Task: estimate the PBEsol result for tetragonal BaTiO3 in P4mm (+0.5% uniaxial strain along [001]).
Answer: ⟨ε_⊥⟩ -0.108 %

Task: estimate the LAK result for a sheet of HfSSe.
Answer: ionization energy 6.13 eV